Calculated properties

Compound  Case  Theory  Remark  Result
bare monoclinic HfO2(-111)  C atom (in C2H6N; bonded to 3 H and N; C-N 1.47 Å) of the adsorbed product of the step SiMe3(NMe2) → SiMe3* + NMe2*, coverage 0.76 per nm²  HSE06 ΔSCF on r2SCAN+rVV10 geometries  its lab check passed, but had no case like this; the product may have lower forms  binding energy E_b of the carbon 1s level with respect to the vacuum level of the surface without adsorbates (calibrated to one measured line) 290.04 eV
Ir(111)-(2×2) with 0.25 ML of O in fcc sites  C atom (bonded to N and 2 C; C-N 1.35 Å, C-C 1.39 to 1.41 Å) of intact adsorbed benzotriazole, coverage 0.98 per nm²  r2SCAN ΔSCF on r2SCAN+rVV10 geometries  its lab check passed, but had no case like this  C 1s core-electron binding energy (CEBE) from E_F on a scale anchored to one measured line 285.79 eV
0.25 ML O(hcp)/Ru(0001)-(2×2)  C atom (in C14H17Ru; bonded to 3 H and C) of the adsorbed product of the step Ru(EtCp)2 → C14H17Ru* + H* (Ru(EtCp)2 dissociates at a C-H bond of an ethyl's CH3), coverage 0.99 per nm²  RPBE ΔSCF on r2SCAN+rVV10 geometries  its lab check passed, but had no case like this; the product may have lower forms  C 1s core-electron binding energy (CEBE) from E_F on a scale anchored to one measured line 284.44 eV
α-cristobalite SiO2(101) with 2.4 OSiMe3 and 2.4 OH per nm²  surface C atom (bonded to 3 H, and to N of the adsorbate; 5.4 Å above the adsorbate-free surface's top heavy atom) beside reacted Sn(NMe2)4 (split into C4H12N2Sn (with no bond to the surface), C2H6N (on Si) and C3H9N (with CH3 from the slab, with no bond to the surface)), coverage 0.61 per nm²  PBEsol ΔSCF on r2SCAN+rVV10 geometries  its lab check passed, but had no case like this; one of several forms of this termination; other products may be lower  binding energy E_b of the carbon 1s level with respect to the vacuum level of the surface without adsorbates (calibrated to one measured line) 290.72 eV
clean (110)-oriented NiAl surface  C atom (bonded to 2 H, C and Ga; C-C 1.52 Å, C-Ga 2.10 Å; one of 2 alike) of intact adsorbed GaEt3, coverage 1.08 per nm²  RPBE ΔSCF on r2SCAN+rVV10 geometries  its lab check passed, but had no case like this; at best metastable, as a reacted form is lower  C 1s core-electron binding energy (CEBE) from E_F on a scale anchored to one measured line 283.37 eV
clean (110)-oriented RuAl surface  C atom (bonded to 3 H and N; one of 2 alike) of intact adsorbed SiMe3(NMe2), coverage 1.00 per nm²  PBEsol ΔSCF on r2SCAN+rVV10 geometries  its lab check passed, but had no case like this  C 1s core-electron binding energy (CEBE) from E_F on a scale anchored to one measured line 285.62 eV
bare, unpassivated amorphous InGaZnO₄  C atom (bonded to O and 2 C) of intact adsorbed hexafluoroacetylacetone (enol), coverage 0.86 per nm²  r2SCAN ΔSCF on r2SCAN+rVV10 geometries  its lab check passed, but had no case like this; one small patch, and a learned potential made the glass; at best metastable, as a reacted form is lower; a bond of the surface opens  binding energy E_b of the carbon 1s level with respect to the vacuum level of the surface without adsorbates (calibrated to one measured line) 292.79 eV
gaseous (cyclopentadienyl)tris(dimethylamido)hafnium (HfCp(NMe2)3)  C atom (bonded to 3 H and N; one of 6 alike), isolated molecule  r2SCAN ΔSCF on r2SCAN+rVV10 geometries  its lab check passed, but lacked some of these elements  vacuum-referenced C 1s core-level binding energy calibrated against one experimental peak 290.74 eV; C 1s chemical shift referenced to the carbon atom bonded to 4 H in the free CH₄ molecule -0.10 eV; C 1s initial-state shift vs. C bound to 4 H in CH₄(g) 0.88 eV; final-state component ΔE_final of the C 1s shift from C bonded to 4 H in CH₄ gas -0.98 eV
Si(100)-(2×1):H,OH with one of each on every dimer and all OH along the same edge of the row  C atom (in C12H33HfN4; bonded to 2 H, N and C; C-N 1.45 Å, C-C 1.53 Å; one of 3 alike) of reacted Hf(NEtMe)4 (turned into C12H33HfN4 (with H from the slab, on O)), coverage 0.42 per nm²  PBEsol ΔSCF on r2SCAN+rVV10 geometries  its lab check passed, but had no case like this; other products may be lower  binding energy E_b of the carbon 1s level with respect to the vacuum level of the surface without adsorbates (calibrated to one measured line) 290.27 eV
hydroxylated α-Al₂O₃(0001) surface with 15.3 bridging OH groups per nm²  C atom (in C8H11O2Si; bonded to 2 C and Si) of the adsorbed product of the step O-H* + SiPh(OMe)3 → O-SiPh(OMe)2* + MeOH, coverage 0.73 per nm²  HSE06 ΔSCF on r2SCAN+rVV10 geometries  its lab check passed, but had no case like this; the product may have lower forms  binding energy E_b of the carbon 1s level with respect to the vacuum level of the surface without adsorbates (calibrated to one measured line) 288.88 eV
bare Co(0001)  C atom (in CO; bonded to O, and to 3 Co of the surface) of the adsorbed product of the step Ru(dmbd)(CO)3 → Ru(dmbd)(CO)2* + CO* (dmbd = 2,3-dimethylbutadiene), coverage 1.19 per nm²  r2SCAN ΔSCF on r2SCAN+rVV10 geometries  its lab check passed, but had no case like this; the product may have lower forms  C 1s core-electron binding energy (CEBE) from E_F on a scale anchored to one measured line 285.19 eV
clean CoSi₂(111) with the surface stacking sequence Si/Co/Si  C atom (bonded to H, 2 C and Hf; one of 5 alike) of intact adsorbed HfCp(NMe2)3, coverage 0.91 per nm²  PBEsol ΔSCF on r2SCAN+rVV10 geometries  its lab check passed, but had no case like this; the hole is probably overscreened in this small cell; a charge-transfer final state, so the main line may lie higher  C 1s core-electron binding energy (CEBE) from E_F on a scale anchored to one measured line 285.22 eV